| Compound | Case | Theory | Remark | IR band intensity per simulation cell (electric field along the surface normal) [km/mol] |
|---|---|---|---|---|
| OH-terminated α-cristobalite SiO2(101) with 4.9 single Si-OH groups per nm² | band of the O-H stretch of OH bonded to Hf (the 2nd highest in wavenumber of 3 such; one mode per cell) at the reacting site before the step Hf-O-H* + ZnEt2 → Hf-O-ZnEt* + C2H6 (earlier: HfCl4 binds at O-H and loses Cl as HCl, then H2O replaces the grafted group's Cl with OH, releasing HCl (three times)), 1.6 nm² per periodic cell | r2SCAN+rVV10 | not checked against measurements | 0.3 |